AuNaS in Cmcm by HSE06+BSE => refractive index at 589 nm with excitons 2.683
MgHfAu2 in Fm-3m by DFT-r2SCAN => lowest optical phonon at the zone centre (negative if imaginary) 68.35 cm⁻¹
Pd4Ru2Sc3Zr3 in I4/mmm, -1.6% biaxial strain in the (110) plane by DFT-r2SCAN => volume 17.4 Å³ per atom
BiPdCa in F-43m by rSCAN => calculated band gap 0.00 eV
Al3P2As in Imm2, +0.8% biaxial strain in the (001) plane by DFT-HSE06 => calculated band gap 2.14 eV
Cu3InC in Pm-3m, on the lattice of Ni3InC by DFT-PBEsol => lowest optical phonon at the zone centre (negative if imaginary) 64.22 cm⁻¹
NaGeSb in P3m1 by DFT-PBEsol => shear modulus (Hill average) 17.83 GPa, Young's modulus (Hill average) 44.61 GPa, elastic constant C11 74.44 GPa, elastic constant C12 19.01 GPa, elastic constant C13 15.05 GPa, elastic constant C33 37.23 GPa
ZrSeS4 in P2/m by optB88-vdW (remark: without LO-TO splitting) => highest zone-center phonon frequency 323 cm⁻¹
Al4PAs2Sb in R3m, at 6 GPa by DFT (LDA) => volume 21.8 Å³ per atom
ZnMg3Ge2O8 in P-3m1, on the lattice of Mg3ZnSi2O8 by DFT-HSE06 => calculated smallest direct gap 5.394 eV
Al2GaIn3P6 in Pmm2 by DFT-r2SCAN => formation energy -0.50 eV per atom
AlLiRb2H6 in P-3m1 by PBEsol+D3(BJ) => mean electron effective mass 0.42 electron masses
Rb4SnPbAs4 in I222 by PET-OMat-S (machine-learned potential) => formation energy -0.34 eV per atom
AlBN2 in R3m by DFT-HSE06 => calculated smallest direct gap 5.321 eV
SiGe in Iba2 by PET-OMat-S (machine-learned potential) => highest zone-centre vibration of the computed cell 412.7 cm⁻¹, energy of mixing from Si and Ge in the Ia-3 structure 31.59 meV/atom
Ga5InAs6 in R3 by DFT-PBEsol => elastic Debye temperature 309.8 K
BiSbSiO5 in Cm by MACE-MPA-0+D3(BJ) (machine-learned potential) => shear modulus (Hill average) 42.15 GPa, Young's modulus (Hill average) 102.7 GPa, highest zone-centre vibration of the computed cell 1004 cm⁻¹, energy of mixing from Bi2SiO5 and Sb2SiO5 in the Cmc21 structure -5.212 meV/atom, Poisson's ratio (Hill average) 0.218, longitudinal speed of sound in a polycrystal 4.225 km/s
Pt3PdHf2 in P4mm, on the lattice of Hf2PdAu3 by DFT (LDA) => calculated band gap 0.00 eV
Mg4BeSe3Te2 in Imm2 by DFT-r2SCAN (remark: doubtful) => hole mass (harmonic mean over directions) 0.805 m_e
antiperovskite HgMn3N in Pm-3m by PBEsol+DMFT (remark: not the ground state) => largest lasting moment of a d shell in the paramagnet 3.377 μB, largest instantaneous moment of a d shell 3.567 μB
Fe2CoGa in F-43m by BEEF-vdW => lowest optical phonon at the zone centre (negative if imaginary) 203.5 cm⁻¹
AgMgSe2O6 in C2/m by r2SCAN+D3(BJ) => volume 14.3 Å³ per atom
W2Nb2CN3 in Pm by DFT-r2SCAN => density of states within about 0.2 eV of the Fermi level 0.249 states/eV per atom
MgZrPdZn in F-43m by DFT-HSE06 => calculated band gap 0.00 eV